Within r²SCAN + Landauer transport, Ti at the (310)[001] Σ5 STGB of bcc Mo (occupying Mo lattice sites, 1.27 solutes per nm²) (remark: this method missed its lab check on pure metals' clean boundaries; the solute hardly binds there; the solute's site lies off the boundary plane; may not be converged) is found to have a specific resistance added to the clean boundary's of 0.049 fΩ m², a specific resistance of 0.717 fΩ m², a mean electron reflection probability of 46.8 % and a Landauer conductance per area of 0.6524 ×10¹⁵ S/m².
Within r²SCAN+rVV10, a surface Ir atom (bonded to 9 Ir, and to Co of the adsorbate; 1.2 Å below the adsorbate-free surface's top heavy atom; one of 2 alike) beside intact adsorbed CoCp(CO)2 on 0.25 ML O(fcc)/Ir(111)-(2×2) (at a coverage of 0.98/nm²) (remark: partly dissociated, with a bond stretched by over 18%; at best metastable, as a reacted form is lower; a bond of the surface opens) is found to have a shortest bond length Ir-Ir of 2.67 Å, a longest bond length Ir-Ir of 2.75 Å and a bond length Ir-Co (to the adsorbate) of 2.78 Å.
a freestanding (101)-oriented tetragonal HfO2 (P42/nmc) thin film with a thickness of 5 cation layers (Miller indices refer to a 3.6 × 3.6 × 5.2 Å cell, 4 O per 45 Å² cell on each surface replaced by 2 F each) was studied in r²SCAN+rVV10 (remark: not checked against measurements; it may have no barrier to the lower form; only metastable), where its spacing between cation layers 1 and 2 (counted from the surface, mean of both faces) equals 3.320 Å and its spacing between cation layers 2 and 3 (counted from the surface, mean of both faces) equals 2.957 Å.
[Ru(C6H4N3)(H2O)5]⁺(aq) (octahedral, singlet, ligand bound by 1 ring N; ligand, in any protonation state: benzotriazole) was studied in ωB97M-V/SMD//B3LYP-D4 with no outer waters, where its HOMO energy equals -7.783 eV, its LUMO energy (may be a diffuse state) equals 0.496 eV, its continuum solvation energy equals -314.8 kJ/mol and its dipole moment (about the center of mass) equals 13.19 D.
Within a mean-field microkinetic model on RPBE//rev-vdW-DF2 (worse than guessing on published processes), thermal ALD of IrAl on Al/Ir-terminated IrAl(110) from IrCp(CO)2, then AlH3(N(CH3)3) (doses: 10 Pa for 2 s then 100 Pa for 10 s, with 5 s purges) (remark: this model missed its lab check; the model has no sink for the precursor's carbon, so any that stays limits growth; the cycles deposit an excess of the co-reactant's metal, with solid C favoured; the co-reactant alone keeps depositing its own metal) is found to have a net Al growth per cycle (400 °C) of 6.4e+06 atoms/nm² and a net Ir growth per cycle (400 °C) of 0.14 atoms/nm².
An O atom (neighbours Zn at 1.95 Å (which has 4 O), In at 2.05 Å (5 O), In at 2.07 Å (5 O)) in low-density amorphous InGaZnO4 (5.24 g/cm³) (quenched sample no. 1, free of defects) was studied in LAK ΔSCF on r²SCAN geometries (remark: not checked against measurements; a learned potential made the glass), where its core-level O 1s binding-energy shift (relative to its element's mean in the defect-free film) equals -0.55 eV.
The reaction C2H3O2* + NH3 → AcOH + NH2* at a full inhibitor layer of acetic acid (bound by AcOH → C2H3O2* + ½ H2; 6.7 per nm²) on Cu (111), bare (A = 1.48 nm² per cell) was studied in RPBE//r²SCAN+rVV10 (remark: r2SCAN+rVV10 missed its lab check on layers' densities and losses), where its reaction energy (from the separated reactants to the separated products, with the surface annealed) equals -0.09 eV.
The reaction P(SiH3)3(g) → P(SiH3)2* + SiH3* (dissociative adsorption) at two neighbouring rebonded atoms at a step's foot (bare Si and bare Si) on stepped silicon (001)-(2×1) surface, rebonded SB edge structure, all other surface sites capped by H (A = 4.73 nm² per surface cell) was studied in transition-state theory on r²SCAN+rVV10 (remark: this method missed its lab check on barriers), where its log10 of the rate constant of crossing the barrier in s⁻¹ (from the adsorbed state, 400 °C) equals 12.0, its log10 of the rate constant of crossing the barrier in s⁻¹ (from the adsorbed state, 600 °C) equals 12.1, its log10 of the rate constant of crossing the barrier in s⁻¹ (from the adsorbed state, 800 °C) equals 12.2 and its log10 of the rate constant of crossing the barrier in s⁻¹ (from the adsorbed state, 1000 °C) equals 12.2.
Within r2SCAN meta-GGA, magnesium replacing indium adjacent to a vacant oxygen site (MgIn–VO) in bixbyite In2O3 (ground-state structure at each charge state q) (remark: not checked against measurements) is found to have a relaxation volume (charge +1, Fermi level at the valence band top) of -2.0 Å³, a relaxation volume (charge +1, Fermi level at the conduction band bottom) of 3.4 Å³, a slope of the formation energy with tensile biaxial strain in the (001) plane (charge +1, Fermi level at the valence band top, minimum over orientations) of 19 meV/%, a slope of the formation energy with tensile biaxial strain in the (001) plane (charge +1, Fermi level at the valence band top, maximum over orientations) of 24 meV/%, a slope of the formation energy with tensile strain under uniaxial stress along [110] (charge +1, Fermi level at the valence band top, minimum over orientations) of -17 meV/% and a slope of the formation energy with tensile strain under uniaxial stress along [110] (charge +1, Fermi level at the valence band top, maximum over orientations) of 30 meV/%.
Within DD-RSH-CAM, interstitial Cl in wurtzite CdSe (P63mc) (remark: a lower state may be missing; a further charge may be stable; this method missed its lab check) is found to have a lowest stable charge of -1 e.
The reaction BuSH → SBu* + H* (by S-H scission, with the H going to the surface's N; BuSH = butanethiol) on bare TiN(100) surface (A = 1.16 nm² per cell) was studied in r²SCAN+rVV10 (remark: not checked against measurements), where its reaction energy (from the separated reactants to the adsorbed products) equals -1.10 eV.
Within r2SCAN meta-GGA, an O atom (bonded to 3 In and 1 Zn; 2.51 Å from the defect) at an O vacancy (charge +2; the missing O was bonded to 3 In and 1 Zn; nearest metals Zn at 2.3 Å, In at 2.3 Å, In at 2.4 Å, In at 2.7 Å and Zn at 3.1 Å) in amorphous In-Ga-Zn oxide (In:Ga:Zn = 10:1:1) (remark: not checked against measurements; a learned potential made the glass; without the cell's charged background, about 0.2 eV higher per unit of positive charge; with the core hole its sign may differ) is found to have an initial-state O 1s binding-energy shift (relative to its element's mean in the defect-free film) of 0.60 eV and an initial-state O 1s binding-energy shift (relative to the same atom without the defect) of 0.65 eV.
the H-elimination step cyclo[C(CH)CCCCHCH]* → cyclo[C(C)CCCCHCH]* + H* on an Ru(10-15) slab was studied in r²SCAN+rVV10//rev-vdW-DF2 (remark: not checked against measurements), where its reaction energy (each species adsorbed separately) equals -0.14 eV.
Within ωB97X-D3(BJ), gaseous OH (name: hydroxyl radical) is found to have a Hirshfeld charge on the O atom of -0.18 e, a Hirshfeld charge on the H atom of 0.18 e, a Hirshfeld spin population on the O atom of 0.96 and a Hirshfeld spin population on the H atom of 0.04.
the gas-phase reaction Ru(EtCp)(dmpd) + C6H5OH → Ru(OC6H5)(dmpd) + EtCpH (second reactant: a molecular model of a phenolic hydroxyl; surface modeled: an oxidised carbon mask, or a resist; EtCpH: 1-ethylcyclopentadiene, dmpd: 2,4-dimethylpentadienyl) was studied in PW6B95-D3(BJ)//ωB97X-D3(BJ) (remark: not checked against measurements), where its reaction enthalpy at 298 K equals 198.6 kJ/mol.
Within RPBE on rescaled r²SCAN geometries, an isolated [100] nanowire with a diameter of 0.42 nm, made of SiTi (Pnma, #62) (6-atom Ti3Si3 repeat unit) (remark: partly reconstructed from the ideal cut) is found to have a largest atomic magnetic moment of 0.81 μB, a lowest atomic magnetic moment (negative if opposed to the largest) of -0.06 μB and a net sum of the atomic magnetic moments (per 6-atom cell) of 1.69 μB.
The reaction [C2H3O2]* + HfCpCl3 → Cl* + [C2H3O2]Hf(C5H5)Cl2 (HfCpCl3 = trichloro(cyclopentadienyl)hafnium) at a full inhibitor layer of acetic acid (bound by AcOH + OH* → C2H3O2* + H2O; 3.4 per nm²), less one molecule per cell, on amorphous SiO2 with 4.1 OH per nm² (1.45 nm² cell, gas at 10 Pa) was studied in transition-state theory on ωB97M-V//r²SCAN+rVV10 (remark: not checked against measurements; an unconfirmed saddle; one patch of a glass that a learned potential made; the slab has a lower form; with estimated vibrations), where its log10 of the rate constant of the reaction from the adsorbed state in s⁻¹ (250 °C) equals 3.5.
Within DD-PBE0 on HSE06 geometries, magnesium replacing silicon adjacent to oxygen replacing nitrogen (MgSi–ON) in beta-N4Si3 (q = 0, S = 1/2, 3-fold coordinated N site with a mean Si–N distance of 1.74 Å, approximate C1 symmetry) is found to have a net spin on all the Mg atoms of 0.00 electrons, a net spin on all the N atoms of 0.99 electrons, a net spin on all the O atoms of 0.00 electrons and a net spin on all the Si atoms of 0.01 electrons.
SiFI2* dissociation to SiI2* and F* on C54-phase TiSi2(131) with mixed Si/Ti termination (indexed with a < b < c) was studied in rev-vdW-DF2 (remark: not checked against measurements), where its reaction energy (each species adsorbed separately) equals -0.04 eV.
Within r²SCAN + defect scattering theory, Ni on Al's site in RhAl (Pm-3m) (remark: not checked against measurements; may not be converged with the cell's size; it's magnetic in only some functionals) is found to have a residual resistivity in the dilute limit of 13.6 μΩ cm per at.%.
A phosphorus-on-gallium antisite defect (PGa) in GaP (ground-state structure at each charge state q) was studied in DD-r²SCAN (remark: not checked against measurements), where its lowest principal value of the elastic dipole (positive if it expands the crystal) (charge +1, Fermi level at the valence band top) equals -2.9 eV, its middle principal value of the elastic dipole (positive if it expands the crystal) (charge +1, Fermi level at the valence band top) equals -2.9 eV and its highest principal value of the elastic dipole (positive if it expands the crystal) (charge +1, Fermi level at the valence band top) equals 6.7 eV.
Within ωB97M-V//ωB97X-D3(BJ), gaseous Ir(iPr-amd)(CO)⁺ (cation of: carbonyl(N,N'-diisopropylacetamidinato)iridium) is found to have a ground-state spin multiplicity of 2.
Within ωB97X-D3(BJ), the product complex of the gas-phase ligand exchange Ru(C2H5)Cp(CO)2 + AlH(CH3)2 → RuHCp(CO)2 + Al(C2H5)(CH3)2 (in the singlet electronic state) is found to have a Ru-C distance (bond that the reaction breaks) of 4.00 Å, a Ru-C Mayer bond order (bond that the reaction breaks) of 0.00, a Al-H distance (bond that the reaction breaks) of 1.95 Å, a Al-H Mayer bond order (bond that the reaction breaks) of 0.18, a Ru-H distance (bond that the reaction forms) of 1.60 Å and a Ru-H Mayer bond order (bond that the reaction forms) of 0.69.
Within optB88-vdW//rev-vdW-DF2, the reaction HMe-amd* → Me-amd* + H* on Si-terminated CoSi2(111) (HMe-amd: N,N'-dimethylacetamidine, Me-amd: N,N'-dimethylacetamidinate) (remark: not checked against measurements) is found to have a reaction energy (each species adsorbed separately) of -0.31 eV.
Within HISS, Cd on Si's site in 4H-SiC (P63mc) (on the hexagonal site of Si, net spin 2 μB at charge 0 and 1 μB at charge -1) (remark: such values missed their lab check) is found to have a vertical emission energy if radiative (electron capture at charge 0) of 2.13 eV, a vertical photoionization energy (electron release from charge -1) of 2.87 eV, a vertical emission energy if radiative (hole capture at charge -1) of 0.81 eV and a vertical photoionization energy (hole release from charge 0) of 1.55 eV.
the (111) interface with fcc Cu below and fcc Ir above (lower crystal first, 16:13 ratio of surface cells, max. strain 1.6%, 14° between close-packed directions of adjacent crystals) was studied in r2SCAN meta-GGA (remark: an idealized interface), where its net Bader charge per area of the lower Cu equals 1.7 e/nm² and its net Bader charge per area of the upper Ir equals -1.7 e/nm².
Within r²SCAN+rVV10, a 3-atom Ag cluster on Ag(111) (lowest form found, unreacted with the surface) (remark: this method missed its lab check) is found to have a binding energy per atom against isolated adatoms (positive if bound) of 0.16 eV, an energy to detach one atom as an isolated adatom of 0.33 eV, an energy per atom relative to the bulk metal of 0.62 eV and a binding energy per atom against free atoms (positive if bound) of 2.55 eV.
An In atom (bonded to 5 O; 3.77 Å from the defect) at an O vacancy holding two H (charge 0; as two H on metals; the missing O was bonded to 3 In; nearest metals In at 1.9 Å, In at 2.2 Å, In at 2.3 Å, Zn at 2.9 Å and Zn at 3.2 Å) in amorphous In-Ga-Zn oxide (In:Ga:Zn = 4:2:3) was studied in r2SCAN meta-GGA (remark: such values missed their lab check, which had only other elements; a learned potential made the glass), where its quadrupole coupling C_Q of ¹¹⁵In equals -228 MHz and its field-gradient asymmetry η equals 0.30.
The step along [1-10] on the (110) surface of RuAl (Pm-3m) (unreconstructed, one layer high, from the vicinal (2 2 -1) surface with terraces 6.0 Å wide, lowest-energy edge termination in PBEsol at midway chemical potentials, whose least coordinated atom is Al with 7 neighbours, with 0.5 more Al atoms per period than the crystal and its terraces would have) was studied in RPBE on rescaled PBEsol geometries (remark: such dipoles came out smaller than the few measured ones), where its step dipole moment per period (positive if it lowers the work function) equals 0.080 D.
Within r²SCAN+SOC, MgCu2-type BaPt2 (DFT-r2SCAN optimised crystal structure) is found to have a ballistic conductance per area (across the (001) plane) of 0.368 ×10¹⁵ S/m², a ballistic conductance per area (across the (110) plane) of 0.369 ×10¹⁵ S/m² and a ballistic conductance per area (across the (111) plane) of 0.363 ×10¹⁵ S/m².
Within r²SCAN+rVV10//rev-vdW-DF2, CH3C(C)CH2(ads) → CH3C(C)CH(ads) + H(ads) on the Ni(111) surface (remark: not checked against measurements) is found to have a reaction energy (each species adsorbed separately) of 0.01 eV.
a free-standing (010) film of 6 cation layers cut from monoclinic (P21/c) ZrO2 (with 3 H2O taken up on each face per 27 Å² cell) was studied in LDA on r²SCAN+rVV10 geometries (remark: not checked against measurements), where its energy relative to the bulk monoclinic (P21/c) phase and free H2O at 0 K equals -296.4 meV per cation.